Crystal & Case & Functional & Density of states within about 0.2 eV of the Fermi energy [states/eV per atom] & Average Fermi velocity [10⁵ m/s] \\
\hline
CrB-type nickel monoboride & under +2.25% shear between [100] and [010] & AM05 & 0.291 & 4.435 \\